Simulation summary

TiAuIn (F-43m), at 300 K by r2SCAN => 50% quantile of the κL-weighted phonon frequency distribution 40 1/cm, 90% quantile of the κL-weighted phonon frequency distribution 95 1/cm
LaRh₆Si₄ (P6̄m2) by r2SCAN => (1/ρ)(dρ/dT) at 300 K 0.38 % per K, specific electrical resistance at 77 K 2.7 uOhm cm, lowest 8 nm nanowire resistivity among the three axes at 300 K 37 uOhm cm, current-weighted carrier mean free path ℓ (300 K) 10 nm, Drude relaxation time at 300 K 19 fs, carrier thermal conductivity at 300 K according to the Wiedemann–Franz law 34 W/m-K